DFT results

| formula | system | theory | remark | result |
|---|---|---|---|---|
| a free-standing (112) film of 8 cation layers cut from tetragonal (P42/nmc) Hf0.5Zr0.5O2 | indexed on a 3.6 × 3.6 × 5.2 Å cell, Hf and Zr in alternate planes, with 5 H2O taken up on each face per 37 Å² cell | one-shot HSE06 on r2SCAN+rVV10 orbitals and geometries | not checked against measurements; the film left that phase as it relaxed, and what it became depends on the search | slab energy in excess of the bulk crystal and free H2O at 0 K, divided by the total area of both surfaces -0.892 J m⁻²; E − E_ref (ref.: bulk monoclinic P21/c with isolated H2O at 0 K) -129.2 meV per cation |
| a free-standing (001) film of 6 cation layers cut from tetragonal (P42/nmc) HfO2 | indexed on a 3.6 × 3.6 × 5.2 Å cell, with 1 × (3 O replaced by 2 N) on each face per 25 Å² cell | LDA on r2SCAN+rVV10 geometries | not checked against measurements; the film left that phase as it relaxed, and what it became depends on the search | slab excess energy over the bulk crystal and isolated NH3 and H2O at 0 K, divided by the combined area of both faces 4.907 J m⁻²; energy above the monoclinic bulk (space group P21/c), with NH3 and H2O referenced to the free molecules at 0 K 1412.2 meV per cation; reaction energy ΔE of the bare slab with NH3, giving off H2O, per 3 O removed and 2 N incorporated (ΔE < 0 favourable) 5.012 eV; absolute electrostatic potential energy difference between the vacuum regions on either side of the slab 0.00 eV |
| free-standing (001) slab of polar orthorhombic (Pca21) ZrO2 with 6 cation layers | polar axis [001], 2 × (O → NH) per side per 27 Å², surfaces named by the polarization before relaxation | r2SCAN+rVV10 | not checked against measurements; the film left that phase as it relaxed, and what it became depends on the search | slab excess energy over the bulk crystal and isolated NH3 and H2O at 0 K, divided by the combined area of both faces 3.120 J m⁻²; energy above the monoclinic bulk (space group P21/c), with NH3 and H2O referenced to the free molecules at 0 K 901.1 meV per cation |